Computed values

compound; system; theory; remark; result
amorphous InGaZnO4; "O atom (bonded to 2 In and 1 Zn; 3.71 Å from the defect) at an O vacancy holding one H (charge +1; as H on metal; the missing O was bonded to 2 In and 1 Zn; nearest metals In at 2.0 Å, In at 2.2 Å, Zn at 2.6 Å, Ga at 3.4 Å and Ga at 3.6 Å)"; LAK on r²SCAN geometries; "such values missed their lab check; a learned potential made the glass; includes a lasting rearrangement of the glass"; C_Q(¹⁷O) 4.59 MHz
amorphous In-Ga oxide (In:Ga = 3:1); O atom (bonded to 4 In at 2.07 to 2.33 Å), defect-free, quenched sample 1; HSE06 on r²SCAN geometries; "such values missed their lab check; a learned potential made the glass"; C_Q(¹⁷O) 2.47 MHz
amorphous 2:1:1 indium-gallium-zinc oxide; "O atom (bonded to 3 In and 1 Ga; 2.61 Å from the defect) at interstitial H (charge -1; as H on metal; nearest metals In at 1.8 Å, In at 1.9 Å, Ga at 2.8 Å, In at 3.4 Å and Ga at 3.5 Å)"; r2SCAN; "such values missed their lab check; a learned potential made the glass; usually not the lowest form at this charge; the sign means little, as η is near 1"; "C_Q(¹⁷O) 1.69 MHz; η (EFG) 0.91"
amorphous In-Zn oxide (In:Zn = 1:1); "O atom (bonded to 3 In and 1 Zn; 3.30 Å from the defect) at interstitial H (charge +1; as a hydroxyl; nearest metals In at 2.5 Å, In at 2.7 Å, In at 2.7 Å, Zn at 2.8 Å and Zn at 2.9 Å)"; HSE06 on r²SCAN geometries; "such values missed their lab check; a learned potential made the glass; includes a lasting rearrangement of the glass"; C_Q(¹⁷O) -2.23 MHz
amorphous In-Ga oxide (In:Ga = 2:1); "O atom (bonded to 3 In and 1 Ga; 3.83 Å from the defect) at interstitial H (charge -1; as H on metal; nearest metals Ga at 1.8 Å, In at 1.8 Å, In at 2.9 Å, Ga at 3.0 Å and Ga at 3.3 Å)"; r2SCAN; "such values missed their lab check; a learned potential made the glass; usually not the lowest form at this charge"; "C_Q(¹⁷O) -1.50 MHz; η (EFG) 0.59"
amorphous 1:3:2 indium-gallium-zinc oxide; "O atom (neighbours Ga at 1.88 Å (which has 3 O), Ga at 1.96 Å (4 O), In at 2.24 Å (6 O), In at 2.43 Å (6 O); 2.19 Å from the defect) at an O vacancy holding one H (charge +1; as H on metal; the missing O was bonded to 2 Ga and 1 Zn; nearest metals Ga at 1.7 Å, Zn at 1.9 Å, Ga at 2.1 Å, Ga at 2.9 Å and In at 3.5 Å)"; r2SCAN; "such values missed their lab check; a learned potential made the glass"; "C_Q(¹⁷O) 2.08 MHz; η (EFG) 0.23"
amorphous 5:1:6 indium-gallium-zinc oxide; O atom (bonded to 2 In and 2 Zn at 2.04 to 2.28 Å), pristine structure from quench run 3; LAK on r²SCAN geometries; "such values missed their lab check; a learned potential made the glass"; C_Q(¹⁷O) -1.96 MHz
amorphous 10:1:1 indium-gallium-zinc oxide; "O atom (bonded to 4 In; 2.92 Å from the defect) at interstitial H (charge -1; as a hydroxyl; nearest metals In at 2.6 Å, In at 2.7 Å, In at 2.7 Å, In at 2.8 Å and In at 2.9 Å)"; LAK on r²SCAN geometries; "such values missed their lab check; a learned potential made the glass; it may ionize in a larger cell; metals trap two of the electrons, and in HSE06 such forms are almost never as stable as charge +1"; C_Q(¹⁷O) 1.09 MHz